{"formula": "monoclinic InTeBr", "sg": "No. 14", "case": "electron carriers", "xc": "HSE06+SOC", "Seebeck coefficient α for a doping density of 1e+18/cm³ at 900 K [μV/K]": -648, "Seebeck coefficient α for a doping density of 1e+19/cm³ at 900 K [μV/K]": -450, "Seebeck coefficient α for a doping density of 1e+20/cm³ at 900 K [μV/K]": -257, "Seebeck coefficient α for a doping density of 1e+21/cm³ at 900 K [μV/K]": -94}
{"formula": "hexagonal K5AuAs2", "sg": "No. 194", "case": "holes", "xc": "HSE06+SOC", "Seebeck coefficient α for a doping density of 1e+18/cm³ at 900 K [μV/K]": -67, "Seebeck coefficient α for a doping density of 1e+19/cm³ at 900 K [μV/K]": 579, "Seebeck coefficient α for a doping density of 1e+20/cm³ at 900 K [μV/K]": 404, "Seebeck coefficient α for a doping density of 1e+21/cm³ at 900 K [μV/K]": 201}
{"formula": "orthorhombic perovskite LaInO3", "case": "electron carriers", "xc": "HSE06+SOC", "Seebeck coefficient α for a doping density of 1e+18/cm³ at 900 K [μV/K]": -530, "Seebeck coefficient α for a doping density of 1e+19/cm³ at 900 K [μV/K]": -334, "Seebeck coefficient α for a doping density of 1e+20/cm³ at 900 K [μV/K]": -153}
{"formula": "rhombohedral Al2S3", "sg": "No. 167", "case": "electron carriers", "xc": "r2SCAN+SOC", "Seebeck coefficient α for a doping density of 1e+18/cm³ at 900 K [μV/K]": -609, "Seebeck coefficient α for a doping density of 1e+19/cm³ at 900 K [μV/K]": -411, "Seebeck coefficient α for a doping density of 1e+20/cm³ at 900 K [μV/K]": -222, "Seebeck coefficient α for a doping density of 1e+21/cm³ at 900 K [μV/K]": -99}
{"formula": "orthorhombic Ti3Sn2O10", "sg": "No. 35", "case": "electron carriers", "xc": "r2SCAN+SOC", "Seebeck coefficient α for a doping density of 1e+18/cm³ at 900 K [μV/K]": -682, "Seebeck coefficient α for a doping density of 1e+19/cm³ at 900 K [μV/K]": -484, "Seebeck coefficient α for a doping density of 1e+20/cm³ at 900 K [μV/K]": -291, "Seebeck coefficient α for a doping density of 1e+21/cm³ at 900 K [μV/K]": -128}
{"formula": "tetragonal Tl2HgSnTe4", "sg": "No. 121", "case": "holes", "xc": "r2SCAN+SOC", "remark": "The undoped crystal's own electrons and holes change the coefficient by 10 μV/K or more up to 10¹⁸ per cm³ at 300 K, up to 10¹⁹ at 600 K and up to 10²⁰ at 900 K, and the second set's often at heavier doping and lower temperature too. Those values, of which some even have their sign reversed, hang on the gap, and on giving electrons and holes the same relaxation time. r2SCAN usually makes a gap too narrow. HSE06 gives these bands a gap of 0.38 eV", "Seebeck coefficient α for a doping density of 1e+18/cm³ at 900 K [μV/K]": -138, "Seebeck coefficient α for a doping density of 1e+19/cm³ at 900 K [μV/K]": -83, "Seebeck coefficient α for a doping density of 1e+20/cm³ at 900 K [μV/K]": 149, "Seebeck coefficient α for a doping density of 1e+21/cm³ at 900 K [μV/K]": 94}
{"formula": "hexagonal RbLi2(BH4)3", "sg": "No. 180", "case": "electron carriers", "xc": "HSE06+SOC", "Seebeck coefficient α for a doping density of 1e+18/cm³ at 900 K [μV/K]": -552, "Seebeck coefficient α for a doping density of 1e+19/cm³ at 900 K [μV/K]": -354, "Seebeck coefficient α for a doping density of 1e+20/cm³ at 900 K [μV/K]": -170, "Seebeck coefficient α for a doping density of 1e+21/cm³ at 900 K [μV/K]": -47}
{"formula": "tetragonal Be(H2PO2)2", "sg": "No. 92", "case": "electron carriers", "xc": "HSE06+SOC", "Seebeck coefficient α for a doping density of 1e+18/cm³ at 900 K [μV/K]": -795, "Seebeck coefficient α for a doping density of 1e+19/cm³ at 900 K [μV/K]": -597, "Seebeck coefficient α for a doping density of 1e+20/cm³ at 900 K [μV/K]": -399, "Seebeck coefficient α for a doping density of 1e+21/cm³ at 900 K [μV/K]": -207}
{"formula": "tetragonal Ba2Lu2O5", "sg": "No. 123", "case": "electron carriers", "xc": "r2SCAN+SOC", "Seebeck coefficient α for a doping density of 1e+18/cm³ at 900 K [μV/K]": -591, "Seebeck coefficient α for a doping density of 1e+19/cm³ at 900 K [μV/K]": -394, "Seebeck coefficient α for a doping density of 1e+20/cm³ at 900 K [μV/K]": -205, "Seebeck coefficient α for a doping density of 1e+21/cm³ at 900 K [μV/K]": -68}
{"formula": "Ba2SrSeO6", "sg": "Fm-3m", "case": "holes", "xc": "r2SCAN+SOC", "Seebeck coefficient α for a doping density of 1e+18/cm³ at 900 K [μV/K]": 870, "Seebeck coefficient α for a doping density of 1e+19/cm³ at 900 K [μV/K]": 671, "Seebeck coefficient α for a doping density of 1e+20/cm³ at 900 K [μV/K]": 473, "Seebeck coefficient α for a doping density of 1e+21/cm³ at 900 K [μV/K]": 274}
{"formula": "LiNbO3-type LiTaO3", "case": "electron carriers", "xc": "r2SCAN+SOC", "Seebeck coefficient α for a doping density of 1e+18/cm³ at 900 K [μV/K]": -815, "Seebeck coefficient α for a doping density of 1e+19/cm³ at 900 K [μV/K]": -617, "Seebeck coefficient α for a doping density of 1e+20/cm³ at 900 K [μV/K]": -419, "Seebeck coefficient α for a doping density of 1e+21/cm³ at 900 K [μV/K]": -223}
{"formula": "orthorhombic Mg2TiGeN4", "sg": "No. 31", "case": "holes", "xc": "HSE06+SOC", "Seebeck coefficient α for a doping density of 1e+18/cm³ at 900 K [μV/K]": 794, "Seebeck coefficient α for a doping density of 1e+19/cm³ at 900 K [μV/K]": 595, "Seebeck coefficient α for a doping density of 1e+20/cm³ at 900 K [μV/K]": 398, "Seebeck coefficient α for a doping density of 1e+21/cm³ at 900 K [μV/K]": 211}